Computed values

Compound	Symmetry	System	expt.	Functional	Remark	Result
(100) ordered NiGe0.5Si0.5 surface	Pmn2_1	film thickness 8.4 Å	-	DFT (PBEsol)	-	mean NN distance 2.273 Å; slab thickness between the outermost nuclei 6.809 Å; min. internuclear distance 2.225 Å
BaO6Ta3	Cm	neutral oxygen vacancy, 30-atom supercell, referenced to the pure elements	-	DFT (PBE)	doubtful: it includes the strain energy of another functional's geometry	defect formation enthalpy ΔHf 5.21 eV
MgO2Sn	P2_1/m	neutral tin vacancy, 32-atom supercell, referenced to the pure elements	-	r2SCAN meta-GGA	-	defect formation enthalpy ΔHf 3.78 eV
2H-SSeW	-	sheet, layer count 3	-	DFT (PBE)	doubtful	ionisation energy 3.57 eV
wurtzite MgTe	P63mc	-	band gap 3.49 eV (β, wurtzite, direct)	revTPSS	-	theoretical widest band gap in the vicinity of the Fermi level 2.820 eV; theoretical HOMO-LUMO gap 2.820 eV
rutile germanium(IV) oxide	-	nitrogen substituting for oxygen, 1 of 16 replaced	-	DFT-LDA	doubtful: it includes the strain energy of another functional's geometry	substitution energy E_sub 4.59 eV
Al7As12Ga7Sb2	R3	dopants far apart	-	PET-OMat-S+D3(BJ) (machine-learned potential)	-	pair interaction energy (negative = attractive) 0.077 eV
ordered Ge0.75Si0.25	R-3m	neutral germanium vacancy (site 3 of 3), supercell of 32 atoms, under silicon-rich conditions	-	SevenNet-l3i5 (machine-learned potential)	-	defect formation enthalpy ΔHf 1.34 eV